Simulation summary

LDA predicts that tetragonal WNi4 [I4/mmm] has an electronic density of states near the Fermi level (within about 0.2 eV) of 1.585 states/eV per atom, a spin polarization near the Fermi level of -41.60 % and a largest atomic spin magnetic moment of 0.350 μB.

HSE06 gives orthorhombic Ag3Al5 [Pmm2] an electronic density of states near the Fermi level (within about 0.2 eV) of 0.251 states/eV per atom.

r2SCAN predicts that NbAu2 [I4/mmm] has an electronic density of states near the Fermi level (within about 0.2 eV) of 0.643 states/eV per atom and a Fermi-surface average of vF of 3.862 10⁵ m/s.

LDA predicts that cubic La3GaO [Pm-3m] (fixed La3AlO cell) has an electronic density of states near the Fermi level (within about 0.2 eV) of 0.619 states/eV per atom.

PBEsol+SOC predicts that Co2AgGa2 [P-3m1] has an electronic density of states near the Fermi level (within about 0.2 eV) of 0.871 states/eV per atom, a largest atomic spin magnetic moment of 0.140 μB and a magnitude of the largest atomic orbital magnetic moment of 0.021 μB.

TM gives VCr3 [Immm] an electronic density of states near the Fermi level (within about 0.2 eV) of 0.531 states/eV per atom and a Fermi-surface average of vF of 5.226 10⁵ m/s.

PBEsol predicts that rhombohedral Ir3Cu [R-3m] (fixed Ir3Pt cell) has an electronic density of states near the Fermi level (within about 0.2 eV) of 0.886 states/eV per atom and a Fermi-surface average of vF of 5.111 10⁵ m/s.

SOGGA gives FePt2Zn [P4/mmm] an electronic density of states near the Fermi level (within about 0.2 eV) of 0.466 states/eV per atom, a Fermi-surface average of vF of 5.816 10⁵ m/s, a spin polarization near the Fermi level of -36.39 % and a largest atomic spin magnetic moment of 2.947 μB.